Simulation summary

| Formula | Space group | System | Theory | Density of states within about 0.4 eV of the Fermi level [states/eV per atom] |
|---|---|---|---|---|
| Cu3AsS4 | P-43m, No. 215 | iridium-on-copper substitution (IrCu), 1 in 12 | r²SCAN+SOC | 0.340 |